{"formula": "edgarbaileyite (Hg₆Si₂O₇)", "case": "(010) surface", "xc": "r²SCAN", "ionization potential (IP) [eV]": 5.86}